When Sc4Se3S [Cmmm] is calculated with HSEsol, the DOS near E_F (about ±0.4 eV) is 0.400 states/eV per atom.
We ran DFT-r2SCAN on an Au-for-Pd substitution in Ta3Pd2 [I4/mmm] (10% Au doping) and found that its DOS near E_F (about ±0.4 eV) is 0.672 states/eV per atom.
When a neutral vacancy on the Ge sublattice (site 2 of 2) in Y2Ge [P31m] (27-atom supercell) is calculated with HISS, the DOS near E_F (about ±0.4 eV) is 0.841 states/eV per atom.
We ran MACE-MPA-0 (machine-learned potential) on the (001) surface of GdTiO3 [Pnma] (10.7 Å film) and found that its surface formation energy is 1.0 J/m2.
When a (10-10)-oriented surface of Zr6CuAs2 [P-62m] (film 6.4 angstroms in thickness) is calculated with optPBE-vdW, the work function is 3.8 eV.
We ran DFT-r2SCAN on a (100)-oriented surface of NiCu2Al [I-4m2] (film 9.1 angstroms in thickness) and found that its DOS near E_F (about ±0.2 eV) is 0.442 states/eV per atom.
When a (010)-oriented surface of Ga2Al2NP3 [Cm] (film 5.5 angstroms in thickness) is calculated with r²SCAN+SOC, the surface formation energy is 1.0 J/m2.
We ran r²SCAN+rVV10+SOC on HfZr3Au2 [P4mm] and found that its DOS near E_F (about ±0.2 eV) is 0.403 states/eV per atom.